First-principles data

* gaseous AlBr3(py)⁺, doublet, cation of: tribromo(pyridine)aluminium: ωB97X-D3(BJ) widest Br–Al–N angle 113 degrees